DFT results

IrAl (Pm-3m), one F atom captured by the Ir monovacancy, F coordinated by 6 Al; r2SCAN meta-GGA (remark: not checked against measurements; the real crystal is probably full of vacancies, unlike this ideal one); binding energy of interstitial F to the vacancy (positive if they attract, without zero-point energy): 3.47 eV; binding energy of interstitial F to the vacancy (positive if they attract, with zero-point energy): 3.51 eV